When cubic diamond (C) (-0.8% uniaxial strain along [001]) is calculated with PBE (remark: without LO-TO splitting), the highest zone-center phonon frequency is 1313 cm⁻¹. In experiments on unstrained C (diamond, Fd-3m), the highest zone-centre phonon is 1332 cm⁻¹ (single crystal, Raman).
When ordered Sc0.5Al0.5N in R3m, rhombohedral (+1% uniaxial strain along [1-100]) is calculated with PBEsol, the longitudinal speed of sound in a polycrystal is 8.460 km/s, the transverse speed of sound in a polycrystal is 4.128 km/s and the elastic Debye temperature is 596.8 K.
We ran PBEsol on antifluorite K2Se (remark: without LO-TO splitting) and found that its highest zone-center phonon frequency is 124 cm⁻¹.
When tetragonal TiH2 (at 9 GPa) is calculated with PBEsol, the density of states within about 0.2 eV of the Fermi level is 0.308 states/eV per atom, the shear modulus (Hill average) is 36.14 GPa, the Young's modulus (Hill average) is 101.8 GPa, the elastic constant C11 is 297.2 GPa, the elastic constant C12 is 131.9 GPa and the elastic constant C13 is 153.7 GPa.